formula	space group	case	experimental value	method	computed band gap [eV]
PbGeO3	#8	uniaxially strained by +2% along [100]	PbGeO3 (phase not stated): optical gap 3.94 eV (powder, nanostructure, flower-like microstructures of nanorods 100-300 nm wide, optical absorption edge)	HSE06@PBE	0.74
BaAl2ZrO6	#123	-	-	SCAN	2.07